Calculated properties

We ran HSE06 hybrid DFT on a nearest-neighbor Ga_Si–S_C pair in 4H-SiC (space group P63mc) (4H polytype, charge 0, spin 1/2, on the hexagonal site of C and the hexagonal site of Si, about C1 symmetry, nucleus: C with 4 Si at 1.87 to 1.90 Å, 4.52 Å from the atom with the most spin) (remark: may not be the lowest state of this charge; the cell is far too small for this state; sensitive to the k-mesh; rough, as it's sensitive to the k-mesh) and found that its isotropic ¹³C hyperfine coupling a is 35.7 MHz and its axial ¹³C hyperfine coupling b (A∥ = a + 2b) is 0.61 MHz.
We ran PBEsol on HSE06 geometries on a nearest-neighbor Mg_C–Si_C pair in cubic diamond (C) (charge -1, spin 1/2, about Cs symmetry, nucleus: C with 4 C at 1.49 to 1.58 Å, 2.2 Å from the atom with the most spin, mean of 2 alike) and found that its isotropic ¹³C hyperfine coupling a is 37.2 MHz, its axial ¹³C hyperfine coupling b (A∥ = a + 2b) is 1.39 MHz and its net spin on the atom (in its Voronoi cell) is 0.019 electrons.